Simulation summary

* N2O adsorbed on Rh(111) with an O precoverage of 9.9 nm⁻², A = 1.01 nm²: rev-vdW-DF2 (remark: this method missed its lab check on clean surfaces; the search may have missed a lower arrangement of the layer) adsorbate binding energy (negative = attractive) -0.22 eV
* protonolysis reaction WH(O)F3(g) + H2(g) → WH2(O)F2(g) + HF(g): ωB97M-V//ωB97X-D3(BJ) (remark: this method missed its lab check on transition metals' reaction enthalpies) H(products) − H(reactants) at 298 K 103.1 kJ/mol, reaction Gibbs free energy (T = 100 °C, p = 1 bar) 93.0 kJ/mol, reaction Gibbs free energy (T = 200 °C, p = 1 bar) 90.7 kJ/mol, reaction Gibbs free energy (T = 300 °C, p = 1 bar) 88.5 kJ/mol, reaction Gibbs free energy (T = 400 °C, p = 1 bar) 86.5 kJ/mol
* polar Pca2₁ phase of HfO2 with 6.25 cat.% Sc and 6.25 cat.% V, zero stress, single Hf28Sc2V2O64 SQS, homogeneous polarization switching via Pbcm, O ions crossing the cation planes: DFT-r2SCAN (remark: not checked against measurements) activation barrier for ferroelectric switching 151.7 meV per formula unit, energy offset of the reversed-polarization state from the starting state, without dopant migration 2.0 meV per formula unit, switched charge density along c divided by two (P_s) 81.3 μC/cm2
* amorphous gallium zinc oxide with an atomic Ga:Zn ratio of 1:2, O atom (bonded to 4 Zn; 3.97 Å from the defect) at an O vacancy (charge 0; the missing O was bonded to 4 Zn; nearest metals Zn at 1.7 Å, Zn at 1.8 Å, Zn at 2.0 Å, Zn at 3.1 Å and Zn at 3.3 Å): LAK on r2SCAN geometries (remark: such values missed their lab check; a learned potential made the glass) ¹⁷O quadrupolar coupling constant C_Q -1.85 MHz
* low-cristobalite SiO2(101) covered with OCH3 at an areal density of 4.9 nm⁻², S atom (in C2H5S; bonded to C, and to C of the surface; accepting an H bond from O) of reacted EtSH (split into C3H8S (with CH3 from the slab, with no bond to the surface) and H (on O)), adsorbate coverage of 0.61 per nm²: r2SCAN on r2SCAN+rVV10 geometries (remark: other products may be lower) Bader charge on S in the ground state -0.03 e, QTAIM charge of S in the presence of the core hole, including the hole's charge 0.00 e, screening electrons gained by the adsorbate with the core hole (Bader count, which overstates charge transfer) 0.53
* Co on Si's site near the interface of pseudomorphic Si0.75Ge0.25 on Si(001), distance from interface 1 into Si0.75Ge0.25 = 2.1 Å, 4 bonds to Si: DFT-HSE06 (remark: one site in one model; one charge is only metastable; a lower electronic state wasn't relaxed; not converged with the cell's size) vertical CTL from q = +1 to q = 0 with respect to the Si0.75Ge0.25 VBM -0.02 eV, lattice relaxation energy following the vertical +1 → 0 transition 0.22 eV, configuration-coordinate difference ΔQ between the +1 and 0 charge states 2.3 amu^½ Å
* amorphous indium zinc oxide with an atomic In:Zn ratio of 1:1, O atom (bonded to 4 In; to 3 In without the defect; 3.09 Å from the defect) at interstitial H (charge -1; as H on metal; nearest metals Zn at 1.7 Å, In at 1.9 Å, Zn at 2.9 Å, Zn at 3.3 Å and Zn at 3.4 Å): LAK on r2SCAN geometries (remark: such values missed their lab check; a learned potential made the glass; usually not the lowest form at this charge; includes a lasting rearrangement of the glass) ¹⁷O quadrupolar coupling constant C_Q 2.32 MHz
* Cl/Ru(10-10) with 8.7 Cl atoms nm⁻² adsorbed on the originally clean surface, reaction HCl(g) → Cl(surface) + 1/2 H2(g), cell area 0.92 nm²: rev-vdW-DF2//r2SCAN+rVV10 (remark: r2SCAN+rVV10 missed its lab check; r2SCAN+rVV10's magnetism here may be an artefact) mean ΔE_rxn from zero up to this coverage -1.50 eV
* hydroxyl-terminated α-Al2O3(0001) (15.3 μ-OH/nm²), band of the O-H stretch of hydrogen-bonded OH bonded to two Al (the higher in wavenumber of 2 such; 3 modes per cell) at the reacting site after the step O-H* + Si(nPr)Cl3 → O-Si(nPr)Cl2* + HCl, simulation cell of 1.4 nm²: r2SCAN+rVV10 (remark: not checked against measurements; the product may have lower forms) out-of-plane IR intensity per cell 200 km/mol
* 4H-SiC (P63mc) doped with 7.6×10²⁰ cm⁻³ Se (1.56% of the C sublattice), ordered neutral dopant array, h-type site with 4 silicon neighbours, undoped r2SCAN cell, mirror (m) site symmetry, no spin-orbit coupling: LAK on r2SCAN geometries (remark: not checked against measurements; another form is close in energy, and other methods may prefer it) shift of the lowest split CBM level upon doping -1.109 eV, Bloch spectral weight of the lowest-lying level of the split CB edge 12 %, shift of the second-lowest split CBM level upon doping -0.111 eV, spectral weight of the second-lowest level of the split conduction band edge 17 %, shift of the third-lowest component of the split CBM relative to the undoped CBM -0.026 eV, SW of the third-lowest conduction-band-edge sublevel 58 %
* hydroxylated monoclinic-phase HfO2(001) at 7.6 bridging OH per nm², reaction O-H* + O-SiH(NMe2)2* → (O)2SiH(NMe2)* + HNMe2 (later ligand exchange; following O-H* + SiH(NMe2)3 → O-SiH(NMe2)2* + HNMe2; the grafted Si is bonded to one O of the surface), simulation cell of area 1.06 nm²: RPBE//r2SCAN+rVV10 (remark: r2SCAN+rVV10 missed its lab check on barriers; a higher saddle may lie on the way; a lower path may exist) reaction barrier 0.70 eV
* pristine RuAl(110) surface, etch step CH3Cl(g) → CH3 (on 1 Al and 2 Ru) + Cl (on 2 Ru) (CH3Cl breaking its C-Cl bond), cell area 1.00 nm²: rev-vdW-DF2//r2SCAN+rVV10 (remark: not checked against measurements; its electronic state is in doubt; r2SCAN+rVV10's magnetism here may be an artefact) adsorption energy of the unreacted molecule (negative = exothermic) -0.68 eV, ΔE_rxn (separated reactants → product) -2.13 eV